[r2SCAN] half-Heusler NiErSb in F-43m: average electron effective mass = 0.64 m0